Compound & Symmetry & Case & Theory & Remark & Result \\
\hline
Sc5Si2Te2 & - & (001) film, about 11 Å thick (on the ordered crystal's own axes), with La for the outermost Sc & HISS & - & density of states within about 0.2 eV of the Fermi energy 0.601 states/eV per atom \\
TiAl2Br8 & C2/c & - & HSE06+D3(BJ) & - & calculated energy of the lowest unoccupied state relative to the highest occupied state 2.850 eV; largest on-site spin moment 1.640 μ_B \\
Al5Ni2Ti & - & film with its surfaces parallel to the (100) planes, about 8 Å thick (on the ordered crystal's own axes) & DFT-PBEsol & - & work function Φ 4.53 eV \\
ordered Hg0.5Zn0.5S0.5Se0.5 & No. 6 & (010) surface plane, 10.1 Å film & DFT (LDA) & - & valence band maximum below the vacuum level 5.88 eV \\
molybdenum trichloride oxide (MoOCl3) & No. 5 & - & hybrid DFT (HSE06) & doubtful & calculated width of the largest electronic gap close to EF 1.793 eV \\
ZnPd4Sc2Y & No. 166 & (11-20) surface plane, 6.8 Å film & DFT-PBEsol & - & work function Φ 3.68 eV \\
ordered Sn0.75Si0.75Ge0.5C & No. 8 & neutral Ge(Sn) (next to 4 C), 36-atom cell, from the pure elements & DFT (r2SCAN) & - & formation enthalpy 0.90 eV \\
titanium aluminium carbide 312 MAX phase & - & P(C), 1 in 16 & optB88-vdW & doubtful: it includes the strain energy of another functional's geometry & energy of substitution 1.16 eV \\